Simulation summary

PBEsol on HSE06 geometries run on α-Al2O3 [R-3c], interstitial W, charge +2, spin 1, about S6 symmetry, nucleus: Al with 6 O at 1.82 to 2.00 Å, 3.71 Å from the atom with the most spin, mean of 6 alike (remark: the isotropic part lacks core polarization) finished: ²⁷Al isotropic hyperfine coupling constant = 5.70 MHz, b(²⁷Al) = (A_∥ − A_iso)/2 = 0.62 MHz
r2SCAN on HSE06 geometries run on w-AlN, Y_{Al}-Nᵢ complex, charge +2, spin 1/2, about C1 symmetry, nucleus: Al with 4 N at 1.83 to 2.00 Å, 2.49 Å from the atom with the most spin (remark: the isotropic part lacks core polarization) finished: ²⁷Al isotropic hyperfine coupling constant = 25.0 MHz, b(²⁷Al) = (A_∥ − A_iso)/2 = 4.57 MHz